Relaxed structures from a DFT study of Hf on Zn's site near the interface of amorphous HfO2 on amorphous InGaZn4O7

They can include metastable forms and reference structures, such as a clean host or a free molecule. Learned potentials proposed many of the starting structures, and made any amorphous part.

A periodic cell (Ga11Hf41In11O157Zn43), relaxed in r2SCAN:
263
Lattice="11 0 0 0 11 0 0 0 26.5684" pbc="T T T"
O 4.393 8.603 0.102
O 10.946 7.11 0.545
O 2.954 6.455 0.635
In 1.482 2.519 0.845
O 6.759 8.967 0.916
O 9.709 9.491 0.868
Zn 0.131 10.796 1.046
Zn 7.327 7.11 1.112
O 6.162 5.548 1.301
O 1.879 9.979 1.338
Zn 2.864 8.364 1.422
Zn 5.885 1.798 1.452
O 1.282 4.479 1.466
O 5.17 10.979 1.509
In 7.981 10.507 1.589
O 10.853 1.577 2.003
Zn 4.412 5.998 1.966
Zn 3.318 0.056 2.123
Zn 10.163 7.922 2.175
O 7.789 1.449 2.287
O 2.62 1.852 2.474
Zn 5.523 9.143 2.518
O 5.389 3.244 2.603
O 8.893 4.134 2.645
Ga 9.29 2.369 2.748
Zn 6.919 4.368 2.676
O 8.412 7.264 2.769
O 4.215 7.797 2.843
Zn 1.447 5.173 3.218
O 3.43 5.416 3.596
O 0.098 6.517 3.635
O 7.035 9.966 3.573
Zn 0.969 1.844 3.707
In 3.715 3.215 3.757
O 10.259 9.178 3.888
O 3.988 10.555 3.976
In 9.035 5.714 4.1
Zn 5.776 0.247 4.373
O 1.69 3.526 4.442
Zn 8.201 8.697 4.438
O 9.947 1.881 4.488
O 2.174 8.364 4.545
O 7.083 4.888 4.6
Ga 3.594 7.046 4.581
Zn 10.136 10.945 4.684
Ga 0.392 7.957 4.761
O 5.002 2.037 5.036
O 1.271 0.305 5.086
Ga 2.733 10.032 5.147
Zn 6.345 3.357 5.412
O 8.261 7.207 5.651
O 5.033 7.402 5.673
O 10.039 4.965 5.848
Zn 1.031 4.697 5.91
Zn 6.501 6.159 6.047
Zn 9.544 3.075 6.063
O 8.896 10.387 6.073
O 2.351 6.119 6.236
O 6.015 10.843 6.393
Ga 1.186 1.354 6.632
O 0.087 7.944 6.576
O 7.753 2.429 6.693
Zn 5.35 8.987 6.719
Zn 4.679 1.29 6.783
O 5.283 4.52 6.803
Ga 7.694 0.521 6.872
O 0.429 2.984 6.94
O 3.281 9.499 6.877
In 9.444 6.572 7.3
Zn 10.183 9.571 7.338
O 2.846 1.14 7.441
Zn 3.667 5.325 7.447
Zn 1.981 7.698 7.529
O 0.106 0.3 7.717
O 7.592 5.552 7.948
In 6.531 3.7 8.315
O 6.318 8.372 8.339
O 5.263 2.016 8.505
Ga 2.687 10.467 8.461
O 7.927 0.329 8.704
Zn 0.558 3.858 8.7
O 10.619 5.528 8.731
O 3.461 6.908 8.829
O 9.403 8.418 8.755
O 2.518 4.137 8.905
O 1.46 9.132 8.864
Zn 3.324 2.401 9.193
Ga 0.304 0.895 9.439
Zn 4.614 8.36 9.446
In 6.71 6.461 9.609
In 7.662 9.323 9.748
O 4.163 10.256 9.65
O 10.377 2.474 9.809
Zn 5.52 0.703 9.888
O 2.053 0.856 9.903
O 5.329 4.873 10.008
Hf 8.49 1.435 10.309
In 10.928 8.921 10.301
O 7.44 3.141 10.44
In 3.246 5.52 10.429
Ga 10.265 5.922 10.457
O 10.118 10.928 10.456
O 8.425 6.152 10.897
O 6.04 8.027 10.866
O 4.195 2.036 11.012
O 7.008 0.144 11.056
O 0.543 7.085 11.07
Zn 5.556 3.438 11.373
O 8.911 8.889 11.483
In 3.258 10.928 11.586
Zn 8.404 4.376 11.722
O 10.42 4.531 11.702
Zn 10.816 2.662 11.837
O 1.521 9.761 11.944
O 2.292 4.547 12.075
O 3.715 6.876 12.123
Zn 2.053 7.924 12.172
O 9.058 1.56 12.328
Zn 9.442 10.54 12.345
Zn 2.8 2.633 12.399
Zn 8.292 7.42 12.567
Ga 5.164 7.958 12.599
O 4.77 9.777 12.584
O 1.035 1.793 12.963
Zn 6.416 10.803 12.953
Zn 0.588 5.427 13.061
O 5.143 4.014 13.188
O 6.553 7.024 13.433
O 3.697 0.951 13.461
O 8.171 4.085 13.595
Zn 3.477 5.138 13.603
Zn 1.049 10.849 13.735
O 6.54 1.618 13.799
O 1.401 7.091 13.789
Ga 8.263 2.267 13.949
O 9.545 6.642 13.871
O 10.24 9.933 13.946
Zn 6.463 5.093 14.011
O 7.235 9.59 14.252
O 2.951 3.209 14.399
Zn 10.755 8.07 14.371
O 10.93 4.239 14.604
Zn 4.102 10.271 14.624
Hf 4.801 2.251 14.697
O 4.543 8.221 14.708
O 2.21 9.713 14.881
Hf 1.146 2.683 15
O 9.356 1.508 15.206
Hf 9.283 5.232 15.336
O 3.131 5.753 15.444
Hf 2.604 7.709 15.425
Hf 8.768 10.296 15.433
Hf 6.531 7.837 15.546
O 1.005 0.84 15.608
O 7.276 5.881 15.624
O 4.763 0.691 16.023
O 5.106 3.764 16.052
O 8.482 8.328 16.137
O 8.196 3.722 16.22
O 0.675 7.92 16.172
O 7.533 0.471 16.534
O 10.278 9.969 16.68
O 1.833 3.312 16.809
Hf 1.34 10.261 16.887
O 5.399 6.589 17.01
O 5.891 9.119 17.007
Hf 3.386 4.641 17.14
O 9.82 5.997 17.095
O 2.935 8.782 17.179
Hf 8.734 2.056 17.267
Hf 6.618 4.716 17.392
Hf 10.153 7.983 17.516
Hf 5.849 0.085 17.675
O 1.966 0.69 18.094
O 10.251 3.498 18.07
Hf 4.49 7.932 18.197
O 10.181 1.013 18.304
O 2.981 6.245 18.319
O 7.257 2.892 18.355
Hf 0.916 2.295 18.523
O 4.897 4.291 18.505
O 7.703 5.824 18.734
O 0.42 9.328 18.668
O 8.781 8.666 18.927
O 7.521 0.33 18.991
O 4.743 9.889 18.978
O 5.095 1.501 19.203
O 2.324 3.813 19.201
Hf 9.588 5.111 19.185
O 0.22 6.749 19.238
Hf 9.361 10.606 19.59
O 5.64 7.418 19.834
Hf 4.194 3.242 20.093
Hf 1.823 5.67 20.088
Hf 7.222 2.01 20.348
Hf 7.672 7.687 20.299
O 8.662 3.647 20.399
Hf 1.115 8.828 20.435
O 0.647 2.001 20.519
O 2.743 7.563 20.628
O 2.414 10.348 20.608
Hf 4.375 10.989 20.571
O 10.957 4.66 20.744
O 8.997 1.134 20.853
O 8.979 6.398 20.947
O 5.898 3.434 21.11
O 10.883 10.367 21.063
O 3.358 1.69 21.202
O 3.549 4.977 21.202
O 8.353 9.523 21.282
O 6.18 0.524 21.429
Hf 10.033 2.753 21.576
Hf 4.696 7.377 21.679
Hf 1.599 0.76 21.884
O 4.725 9.447 21.887
O 10.965 7.977 22.05
O 6.719 7.982 22.158
O 1.399 5.921 22.314
Hf 10.203 5.901 22.493
O 5.746 5.885 22.629
O 7.835 2.535 22.662
Hf 6.612 10.033 22.714
O 1.697 3.182 22.914
Hf 9.911 9.873 22.87
O 10.833 1.149 22.96
Hf 6.531 4.071 22.988
O 1.604 9.714 23.022
Hf 2.907 4.622 23.137
O 10.29 3.947 23.212
O 3.577 7.314 23.367
O 8.269 5.483 23.453
Hf 1.543 7.692 23.469
O 4.607 3.477 23.626
O 8.295 10.891 23.552
O 2.379 0.965 23.812
O 8.85 8.263 23.773
Hf 7.111 7.081 24.1
O 5.728 0.601 24.226
Hf 0.516 2.457 24.512
O 10.947 6.718 24.471
O 6.082 8.9 24.495
Hf 7.747 1.498 24.657
O 2.437 5.674 24.825
O 10.768 9.692 24.767
Hf 4.069 1.875 24.862
Zn 9.126 4.142 24.912
O 7.173 3.569 24.977
O 9.533 2.096 25.117
Hf 1.845 10.414 25.053
O 5.601 6.101 25.236
O 2.126 8.385 25.294
Hf 3.909 7.138 25.465
O 2.391 2.931 25.563
O 10.973 4.109 25.737
Hf 9.845 8.103 25.653
O 3.675 0.027 25.777
O 8.179 7.012 25.912
O 0.811 0.898 26.046
Hf 5.567 10.176 26.067
O 7.301 0.365 26.302
Zn 5.904 4.393 26.273
O 5.101 2.6 26.391
Hf 1.089 5.644 26.4

A periodic cell (Ga11Hf41In11O157Zn43, charge +1, net moment 1 μB), relaxed in r2SCAN:
263
Lattice="11 0 0 0 11 0 0 0 26.5684" pbc="T T T"
O 4.395 8.611 0.111
O 2.954 6.468 0.636
O 10.953 7.12 0.551
In 1.497 2.52 0.843
O 6.77 8.976 0.91
O 9.716 9.501 0.873
Zn 0.15 10.796 1.043
Zn 7.33 7.115 1.108
O 6.165 5.552 1.31
Zn 5.891 1.805 1.447
Zn 2.855 8.372 1.406
O 1.865 9.975 1.448
O 1.298 4.481 1.471
O 5.172 10.986 1.522
In 7.988 10.521 1.577
O 10.866 1.583 2.009
Zn 4.41 6.007 1.953
Zn 3.325 0.06 2.145
Zn 10.171 7.934 2.174
O 7.798 1.454 2.295
O 2.63 1.862 2.483
Zn 5.535 9.155 2.497
O 5.41 3.238 2.631
Ga 9.302 2.371 2.744
O 8.902 4.136 2.654
Zn 6.931 4.374 2.675
O 8.42 7.266 2.773
O 4.232 7.81 2.838
Zn 1.457 5.175 3.222
O 3.437 5.432 3.608
O 7.044 9.97 3.574
Zn 0.979 1.847 3.707
O 0.106 6.511 3.653
In 3.721 3.223 3.757
O 10.263 9.174 3.903
O 3.995 10.559 4.001
In 9.045 5.715 4.101
Zn 5.784 0.245 4.373
Zn 8.203 8.683 4.415
O 9.954 1.883 4.492
O 1.701 3.527 4.458
Ga 3.63 7.081 4.545
O 7.093 4.888 4.611
O 2.186 8.357 4.578
Zn 10.136 10.946 4.677
Ga 0.399 7.954 4.771
O 5.002 2.038 5.048
O 1.276 0.308 5.097
Ga 2.735 10.036 5.16
Zn 6.339 3.359 5.4
O 8.258 7.21 5.657
O 5.026 7.398 5.697
Zn 1.02 4.689 5.923
O 10.029 4.96 5.857
Zn 6.504 6.161 6.043
Zn 9.538 3.071 6.06
O 8.907 10.416 6.084
O 2.309 6.102 6.298
O 6.021 10.845 6.4
Ga 1.186 1.351 6.641
O 0.073 7.949 6.583
O 7.748 2.438 6.712
Zn 5.35 8.994 6.727
Zn 4.676 1.282 6.786
O 5.284 4.521 6.808
Ga 7.693 0.527 6.885
O 3.291 9.514 6.89
O 0.418 2.973 6.953
In 9.441 6.572 7.3
Zn 10.171 9.574 7.34
Zn 3.673 5.334 7.441
O 2.848 1.151 7.454
Zn 1.967 7.681 7.547
O 0.137 0.278 7.736
O 7.584 5.553 7.959
In 6.524 3.703 8.319
O 6.319 8.378 8.348
O 5.273 2.015 8.504
Ga 2.679 10.466 8.467
O 7.934 0.321 8.711
Zn 0.559 3.859 8.707
O 10.608 5.523 8.728
O 3.485 6.903 8.841
O 9.398 8.417 8.759
O 2.515 4.132 8.921
O 1.475 9.111 8.878
Zn 3.324 2.398 9.193
Ga 0.305 0.893 9.453
Zn 4.612 8.367 9.465
In 6.706 6.469 9.611
O 4.162 10.26 9.652
O 10.38 2.47 9.809
In 7.662 9.326 9.758
Zn 5.514 0.71 9.9
O 2.054 0.849 9.91
O 5.336 4.871 10.003
Hf 8.492 1.433 10.316
In 10.929 8.923 10.306
O 7.44 3.141 10.412
In 3.251 5.518 10.433
Ga 10.257 5.923 10.453
O 10.117 10.924 10.461
O 8.418 6.15 10.889
O 6.05 8.026 10.87
O 4.201 2.038 11.003
O 7.003 0.142 11.053
O 0.534 7.083 11.061
Zn 5.556 3.439 11.374
O 8.909 8.888 11.48
In 3.249 10.92 11.591
Zn 8.397 4.378 11.717
O 10.415 4.527 11.689
Zn 10.806 2.663 11.852
O 1.512 9.752 11.929
O 2.297 4.541 12.064
O 3.713 6.89 12.092
Zn 2.046 7.92 12.173
O 9.048 1.556 12.329
Zn 2.799 2.625 12.399
Zn 9.434 10.536 12.356
Zn 8.288 7.424 12.573
Ga 5.159 7.957 12.615
O 4.772 9.777 12.567
O 1.035 1.78 12.949
Zn 6.411 10.804 12.96
Zn 0.565 5.428 13.062
O 5.132 4.017 13.176
O 3.694 0.946 13.446
O 6.553 7.015 13.427
O 8.154 4.077 13.576
Zn 3.458 5.122 13.61
Zn 1.042 10.843 13.739
O 6.532 1.621 13.791
O 1.404 7.076 13.781
O 9.554 6.628 13.852
O 10.242 9.919 13.945
Ga 8.256 2.266 13.966
Zn 6.451 5.086 14.015
O 7.251 9.588 14.236
O 2.942 3.198 14.39
Zn 10.756 8.056 14.378
O 10.916 4.221 14.582
Zn 4.096 10.268 14.625
Hf 4.795 2.249 14.698
O 4.548 8.216 14.681
O 2.209 9.698 14.862
Hf 1.137 2.672 15.002
O 9.365 1.497 15.201
Hf 9.275 5.222 15.327
O 3.13 5.747 15.438
Hf 2.606 7.703 15.422
Hf 8.776 10.284 15.441
Hf 6.535 7.833 15.546
O 1.012 0.826 15.598
O 7.274 5.875 15.616
O 4.755 0.685 16.012
O 5.101 3.763 16.04
O 8.484 8.318 16.132
O 8.187 3.702 16.193
O 0.68 7.901 16.166
O 7.532 0.466 16.524
O 10.289 9.953 16.688
O 1.824 3.31 16.801
Hf 1.348 10.254 16.892
O 5.399 6.596 17
O 5.89 9.123 16.998
Hf 3.376 4.644 17.144
O 9.811 5.986 17.076
O 2.949 8.789 17.16
Hf 8.731 2.05 17.268
Hf 6.616 4.715 17.386
Hf 10.168 7.963 17.526
Hf 5.847 0.088 17.67
O 1.961 0.693 18.09
O 10.241 3.49 18.062
Hf 4.493 7.936 18.194
O 10.181 1.005 18.301
O 7.26 2.903 18.35
O 2.977 6.257 18.311
Hf 0.91 2.296 18.521
O 4.895 4.298 18.494
O 7.702 5.828 18.721
O 0.462 9.292 18.665
O 8.793 8.668 18.926
O 7.52 0.344 18.981
O 4.745 9.896 18.976
O 5.1 1.511 19.198
O 2.319 3.825 19.188
Hf 9.582 5.107 19.178
O 0.192 6.707 19.202
Hf 9.349 10.612 19.593
O 5.639 7.421 19.833
Hf 4.192 3.257 20.091
Hf 1.81 5.676 20.084
Hf 7.217 2.021 20.345
Hf 7.671 7.693 20.296
O 8.655 3.651 20.402
O 0.637 2.017 20.516
Hf 1.132 8.863 20.457
Hf 4.382 0.006 20.567
O 2.735 7.568 20.627
O 2.419 10.38 20.608
O 10.947 4.665 20.753
O 8.987 1.141 20.856
O 8.97 6.399 20.943
O 5.896 3.446 21.109
O 10.874 10.384 21.057
O 3.36 1.711 21.191
O 3.537 4.978 21.202
O 8.345 9.53 21.28
O 6.181 0.535 21.433
Hf 10.021 2.76 21.582
Hf 4.694 7.385 21.679
Hf 1.6 0.794 21.88
O 4.726 9.455 21.879
O 10.96 7.979 22.048
O 6.718 7.986 22.158
O 1.393 5.923 22.317
Hf 10.196 5.905 22.487
O 5.736 5.893 22.637
O 7.834 2.545 22.668
Hf 6.611 10.035 22.71
O 1.687 3.176 22.91
Hf 9.911 9.882 22.868
O 10.835 1.154 22.97
Hf 6.524 4.08 22.988
O 1.591 9.716 22.999
Hf 2.897 4.62 23.137
O 10.285 3.953 23.222
O 3.572 7.329 23.365
O 8.263 5.49 23.453
Hf 1.535 7.693 23.469
O 4.6 3.483 23.629
O 8.292 10.896 23.554
O 2.411 0.966 23.792
O 8.847 8.272 23.777
Hf 7.11 7.089 24.102
O 5.72 0.612 24.237
Hf 0.5 2.474 24.518
O 10.947 6.725 24.478
O 6.072 8.908 24.496
Hf 7.746 1.508 24.653
O 2.436 5.688 24.825
O 10.771 9.698 24.763
Hf 4.07 1.882 24.867
Zn 9.115 4.157 24.918
O 7.164 3.575 24.98
Hf 1.843 10.428 25.015
O 9.527 2.104 25.13
O 5.601 6.114 25.246
O 2.132 8.409 25.29
Hf 3.91 7.154 25.458
O 2.379 2.941 25.553
O 10.962 4.121 25.748
Hf 9.847 8.108 25.652
O 3.661 0.034 25.792
O 8.184 7.013 25.914
O 0.821 0.897 26.045
Hf 5.559 10.187 26.063
O 7.286 0.386 26.308
Zn 5.898 4.404 26.271
O 5.083 2.619 26.409
Hf 1.088 5.647 26.402

A periodic cell (Ga11Hf41In11O157Zn43, charge +2), relaxed in r2SCAN:
263
Lattice="11 0 0 0 11 0 0 0 26.5684" pbc="T T T"
O 4.408 8.621 0.1
O 2.961 6.482 0.628
O 10.965 7.128 0.56
In 1.506 2.531 0.838
O 6.792 8.986 0.892
O 9.728 9.509 0.883
Zn 0.165 10.803 1.034
Zn 7.334 7.121 1.099
O 6.171 5.555 1.315
Zn 5.896 1.816 1.441
Zn 2.848 8.39 1.355
O 1.323 4.492 1.475
O 1.86 9.979 1.504
O 5.177 10.995 1.523
In 8 10.538 1.561
Zn 4.406 6.007 1.927
O 10.874 1.593 2.011
Zn 3.333 0.068 2.15
Zn 10.18 7.945 2.176
O 7.801 1.462 2.301
O 2.635 1.872 2.487
Zn 5.555 9.179 2.461
Ga 9.309 2.375 2.74
O 5.42 3.235 2.656
O 8.905 4.139 2.663
Zn 6.937 4.378 2.673
O 8.428 7.268 2.777
O 4.259 7.832 2.796
Zn 1.468 5.184 3.227
O 3.445 5.463 3.623
O 7.056 9.975 3.571
Zn 0.986 1.85 3.705
O 0.11 6.502 3.677
In 3.719 3.232 3.755
O 10.274 9.166 3.919
O 3.998 10.553 4.006
In 9.046 5.714 4.102
Zn 5.784 0.238 4.37
Zn 8.202 8.668 4.392
O 9.955 1.88 4.492
O 1.707 3.531 4.469
Ga 3.695 7.146 4.471
O 7.091 4.884 4.62
O 2.205 8.34 4.62
Zn 10.135 10.943 4.667
Ga 0.411 7.945 4.788
O 1.281 0.312 5.105
O 4.989 2.034 5.058
Ga 2.738 10.04 5.169
Zn 6.318 3.358 5.387
O 8.245 7.212 5.662
O 5.02 7.402 5.706
Zn 0.982 4.659 5.937
O 9.997 4.944 5.865
Zn 6.498 6.16 6.038
Zn 9.516 3.056 6.054
O 8.919 10.449 6.095
O 2.208 6.048 6.432
O 6.026 10.847 6.399
O 0.044 7.948 6.591
Ga 1.18 1.341 6.652
O 7.731 2.443 6.729
Zn 5.343 9.002 6.741
Zn 4.663 1.261 6.788
O 5.276 4.523 6.814
Ga 7.686 0.532 6.897
O 3.324 9.566 6.894
O 0.387 2.947 6.968
In 9.428 6.565 7.298
Zn 10.149 9.572 7.343
Zn 3.667 5.33 7.436
O 2.841 1.173 7.474
Zn 1.898 7.608 7.616
O 0.177 0.238 7.76
O 7.57 5.548 7.971
In 6.51 3.701 8.321
O 6.316 8.377 8.355
O 5.281 2.005 8.5
Ga 2.668 10.457 8.469
O 7.939 0.307 8.717
Zn 0.556 3.856 8.712
O 10.595 5.518 8.724
O 9.388 8.41 8.766
O 3.51 6.886 8.863
O 1.492 9.073 8.894
O 2.504 4.113 8.953
Zn 3.32 2.384 9.196
Ga 0.305 0.885 9.469
Zn 4.605 8.365 9.485
In 6.697 6.469 9.616
O 4.158 10.257 9.654
O 10.381 2.46 9.808
In 7.658 9.323 9.769
Zn 5.505 0.709 9.909
O 2.053 0.828 9.921
O 5.344 4.859 10.001
Hf 8.493 1.426 10.323
In 10.927 8.92 10.315
O 7.439 3.135 10.389
In 3.257 5.503 10.443
Ga 10.245 5.919 10.449
O 10.112 10.913 10.464
O 8.409 6.142 10.883
O 6.061 8.02 10.873
O 6.996 0.132 11.047
O 4.208 2.03 10.994
O 0.524 7.074 11.052
Zn 5.557 3.43 11.378
O 8.906 8.88 11.479
In 3.24 10.902 11.595
Zn 8.39 4.373 11.713
O 10.409 4.518 11.676
Zn 10.796 2.659 11.868
O 1.501 9.734 11.915
O 2.304 4.528 12.06
O 3.711 6.901 12.061
Zn 2.039 7.909 12.175
O 9.037 1.547 12.329
Zn 2.799 2.609 12.401
Zn 9.42 10.527 12.366
Zn 8.285 7.423 12.583
Ga 5.154 7.95 12.629
O 4.774 9.769 12.551
O 1.034 1.763 12.937
Zn 6.403 10.8 12.966
Zn 0.537 5.428 13.067
O 5.121 4.013 13.165
O 3.693 0.935 13.43
O 6.553 6.999 13.422
O 8.139 4.065 13.56
Zn 3.439 5.096 13.622
Zn 1.034 10.83 13.742
O 6.527 1.619 13.783
O 9.565 6.609 13.836
O 1.407 7.056 13.775
O 10.243 9.901 13.939
Ga 8.25 2.261 13.986
Zn 6.439 5.072 14.022
O 7.268 9.578 14.213
O 2.935 3.179 14.387
Zn 10.757 8.041 14.387
O 10.903 4.198 14.562
Zn 4.09 10.259 14.627
Hf 4.791 2.241 14.699
O 4.552 8.208 14.662
O 2.208 9.677 14.843
Hf 1.129 2.657 15.003
O 9.38 1.482 15.195
Hf 9.271 5.207 15.324
O 3.131 5.736 15.434
Hf 2.606 7.692 15.424
Hf 8.782 10.27 15.441
Hf 6.538 7.823 15.547
O 1.023 0.808 15.589
O 7.276 5.862 15.61
O 4.749 0.674 16.003
O 5.101 3.757 16.029
O 8.487 8.305 16.122
O 8.183 3.676 16.169
O 0.686 7.878 16.164
O 7.528 0.461 16.503
O 10.299 9.935 16.683
O 1.814 3.305 16.793
Hf 1.356 10.246 16.898
O 5.402 6.599 16.99
O 5.894 9.122 16.987
Hf 3.369 4.639 17.148
O 9.808 5.973 17.064
O 2.959 8.792 17.147
Hf 8.728 2.035 17.272
Hf 6.618 4.71 17.383
Hf 10.178 7.948 17.529
Hf 5.85 0.086 17.663
O 1.964 0.692 18.087
O 10.235 3.48 18.059
Hf 4.499 7.935 18.191
O 10.191 0.993 18.291
O 7.268 2.915 18.347
O 2.977 6.261 18.299
Hf 0.908 2.294 18.518
O 4.896 4.299 18.484
O 7.704 5.827 18.711
O 0.481 9.276 18.664
O 8.799 8.671 18.918
O 7.535 0.364 18.957
O 4.754 9.897 18.971
O 5.109 1.513 19.191
O 2.322 3.831 19.173
Hf 9.58 5.1 19.174
O 0.185 6.688 19.183
Hf 9.353 10.612 19.593
O 5.642 7.419 19.828
Hf 4.196 3.262 20.087
Hf 1.808 5.679 20.079
Hf 7.221 2.027 20.34
Hf 7.675 7.694 20.288
O 8.655 3.654 20.406
O 0.636 2.023 20.512
Hf 1.146 8.877 20.465
Hf 4.391 0.012 20.562
O 2.738 7.568 20.62
O 2.427 10.391 20.611
O 10.947 4.667 20.756
O 8.99 1.145 20.85
O 8.972 6.4 20.936
O 5.9 3.452 21.104
O 10.876 10.391 21.052
O 3.367 1.72 21.181
O 3.534 4.973 21.199
O 8.346 9.534 21.273
O 6.19 0.539 21.426
Hf 10.021 2.763 21.585
Hf 4.699 7.39 21.675
Hf 1.607 0.81 21.876
O 4.737 9.458 21.869
O 10.964 7.977 22.046
O 6.726 7.983 22.152
O 1.397 5.925 22.316
Hf 10.198 5.908 22.479
O 5.732 5.898 22.644
O 7.839 2.549 22.667
Hf 6.624 10.033 22.697
O 1.683 3.168 22.9
Hf 9.922 9.887 22.869
O 10.841 1.154 22.974
Hf 6.525 4.085 22.982
O 1.579 9.718 22.989
Hf 2.893 4.615 23.132
O 10.288 3.956 23.229
O 8.266 5.495 23.446
O 3.575 7.351 23.36
Hf 1.537 7.692 23.47
O 4.602 3.487 23.627
O 8.298 10.898 23.55
O 2.437 0.965 23.779
O 8.855 8.277 23.779
Hf 7.12 7.093 24.099
O 5.721 0.622 24.241
Hf 0.495 2.486 24.518
O 10.954 6.728 24.486
O 6.078 8.915 24.487
Hf 7.753 1.515 24.641
O 2.442 5.7 24.818
O 10.774 9.707 24.768
Hf 4.075 1.889 24.868
Zn 9.114 4.167 24.921
O 7.164 3.579 24.975
Hf 1.847 10.438 24.995
O 9.53 2.111 25.136
O 5.612 6.125 25.252
O 2.138 8.423 25.29
Hf 3.922 7.164 25.441
O 2.377 2.953 25.541
Hf 9.855 8.112 25.652
O 3.661 0.043 25.799
O 10.962 4.129 25.759
O 8.196 7.01 25.913
O 0.833 0.902 26.046
Hf 5.566 10.2 26.047
O 7.284 0.407 26.308
Zn 5.902 4.412 26.263
O 5.073 2.638 26.42
Hf 1.094 5.655 26.397
